DFT results

With DFT (PBEsol), we obtain for CaIn2O4 (Cmcm, orthorhombic) (remark: doubtful) an orientationally averaged effective hole mass (harmonic average) of 1.317 m0.
Calculations on CdSiPAs (Cc, monoclinic) with DFT (r2SCAN) yield an orientationally averaged effective hole mass (harmonic average) of 0.223 m0.
Calculations on ordered AlP0.4As0.6 (C2, monoclinic) with DFT (PBEsol) yield an orientationally averaged effective hole mass (harmonic average) of 0.281 m0, a Hill-averaged shear modulus G_H of 41.93 GPa, a modulus of elasticity (Hill average) of 106.7 GPa, a Poisson's ratio (Hill) of 0.272 and an empirically estimated Vickers hardness of 6.331 GPa.
With BEEF-vdW, we obtain for Mg2Cd3Se2Te3 (Cm, monoclinic) (remark: doubtful) an orientationally averaged effective hole mass (harmonic average) of 0.539 m0.